Ta on Cd2SeTe(001)
functional: r2SCAN with HSE06 band edges
remark: this method failed a lab check: a barrier's change between two contacts on one III–V crystal; this method failed a lab check: a barrier's change between two nitrides or other such compounds on Si or Ge
electron Schottky barrier: 0.243 eV
hole Schottky barrier: 0.854 eV

cubic Co$_2$MnSi(110) deposited on cubic MgAl$_2$O$_4$(110)
functional: r2SCAN+rVV10 with HSE06 band edges
remark: this method failed a lab check: a barrier's change between two metals on one substrate
electron Schottky barrier: 3.07 eV
hole Schottky barrier: 4.20 eV

Fddd TiSi2(111) on C2/m Ga2O3(100)
functional: r2SCAN+rVV10 with HSE06 band edges
remark: this method failed a lab check: a barrier's change between two metals on one substrate
electron Schottky barrier: 0.206 eV
hole Schottky barrier: 3.96 eV

LaScO$_3$(100) (orthorhombic perovskite structure) with a Zr(0001) overlayer
functional: r2SCAN+rVV10 with HSE06 band edges
electron Schottky barrier: 1.44 eV

Os on a BAs(110) substrate
functional: r2SCAN with HSE06 band edges
remark: this method failed a lab check: a barrier's change between two contacts on one III–V crystal; this method failed a lab check: a barrier's change between two nitrides or other such compounds on Si or Ge
electron Schottky barrier: 1.22 eV
hole Schottky barrier: 0.543 eV

Pmmn Ag3Sn(001) on P42/mnm SnO2(110), fit 3
functional: r2SCAN+rVV10 with HSE06 band edges
remark: this method failed a lab check: a barrier's change between two metals on one substrate
electron Schottky barrier: -0.316 eV
hole Schottky barrier: 3.17 eV

Ba on a BAs(110) substrate
functional: r2SCAN with HSE06 band edges
remark: this method failed a lab check: a barrier's change between two contacts on one III–V crystal; this method failed a lab check: a barrier's change between two nitrides or other such compounds on Si or Ge
electron Schottky barrier: 1.42 eV
hole Schottky barrier: 0.342 eV

tetragonal FePt(100) deposited on rhombohedral LaAlO$_3$(10$\bar{1}$4)
functional: r2SCAN+rVV10 with HSE06 band edges
remark: this method failed a lab check: a barrier's change between two metals on one substrate
electron Schottky barrier: 1.58 eV
hole Schottky barrier: 3.67 eV

tetragonal Mo$_2$B(001) deposited on cubic GaP(100)
functional: r2SCAN+rVV10 with HSE06 band edges
remark: this method failed a lab check: a barrier's change between two metals on one substrate
electron Schottky barrier: 1.58 eV
hole Schottky barrier: 0.634 eV

cubic PtAl(111) deposited on cubic BAs(111)B, coincidence cell 3
functional: r2SCAN+rVV10 with HSE06 band edges
remark: this method failed a lab check: a barrier's change between two metals on one substrate
electron Schottky barrier: 1.48 eV
hole Schottky barrier: 0.270 eV

Mo on an AlGaAs$_2$(110) substrate
functional: r2SCAN with HSE06 band edges
remark: this method failed a lab check: a barrier's change between two contacts on one III–V crystal; this method failed a lab check: a barrier's change between two nitrides or other such compounds on Si or Ge
electron Schottky barrier: 0.740 eV
hole Schottky barrier: 0.999 eV

hexagonal La(0001) deposited on mullite-type Bi$_2$Al$_4$O$_9$(010)
functional: r2SCAN+rVV10 with HSE06 band edges
remark: this method failed a lab check: a barrier's change between two metals on one substrate
electron Schottky barrier: 0.00119 eV
hole Schottky barrier: 3.86 eV

P-3m1 Ag2F(10-10) on I41/amd ZrSiO4(110)
functional: r2SCAN+rVV10 with HSE06 band edges
remark: this method failed a lab check: a barrier's change between two metals on one substrate
electron Schottky barrier: 3.10 eV
hole Schottky barrier: 3.39 eV

hexagonal NbN(10$\bar{1}$0) deposited on cubic CaTe(100)
functional: r2SCAN+rVV10 with HSE06 band edges
remark: this method failed a lab check: a barrier's change between two metals on one substrate
electron Schottky barrier: 2.08 eV
hole Schottky barrier: -0.0551 eV

hexagonal WN(10$\bar{1}$0) deposited on monoclinic ZrO$_2$(110)
functional: r2SCAN+rVV10 with HSE06 band edges
remark: this method failed a lab check: a barrier's change between two metals on one substrate
electron Schottky barrier: 1.69 eV
hole Schottky barrier: 3.51 eV

SrMoO$_4$(112) (scheelite structure) with a Ni(111) overlayer
functional: r2SCAN+rVV10 with HSE06 band edges
electron Schottky barrier: 0.977 eV